DFT results

* Sc6Se5 [C2/m], (10-1) surface: r2SCAN meta-GGA workfunction 3.13 eV
* (0 1 0)-oriented Al3 La5 Ni2 surface [Cmcm, orthorhombic], no spin: r2SCAN meta-GGA workfunction 2.59 eV
* ZrNi4Zn [F-43m], (100) surface, no spin: r2SCAN meta-GGA workfunction 4.70 eV
* (011̄2)-oriented N2 V3 surface [R3̄c, rhombohedral]: r2SCAN meta-GGA workfunction 3.41 eV
* (0001)-oriented Sn2 Te3 surface [R3̄m, rhombohedral]: r2SCAN+rVV10 workfunction 4.94 eV
* (101̄1)-oriented Al4 Ca3 Si6 surface [P3̄m1, trigonal]: r2SCAN meta-GGA workfunction 3.24 eV
* RbAu3In4 [P4/mmm], (001) surface: r2SCAN meta-GGA workfunction 1.86 eV
* (1 1 0)-oriented Te4 Ti5 surface [I4/m, tetragonal]: DFT (PBEsol) workfunction 3.76 eV